DFT results

At the PBEsol level, WMoO6 in P21 (remark: doubtful) shows a shortest distance from W to its first shell of neighbours of 1.768 Å and a longest distance from W to its first shell of neighbours of 2.141 Å.
At the LDA level, MgCdHgTe3 in P3m1 shows a volume of 33.2 Å³ per atom.
According to PBEsol, a nanosheet of HfTe₂I₂ has an electron effective mass of 0.59 electron masses.
At the LDA level, ordered Ga₂S₁.₅Te₁.₅ in C2/m, No. 12 (P = 3 GPa) shows a density of states within about 0.2 eV of the Fermi level of 0.252 states/eV per atom.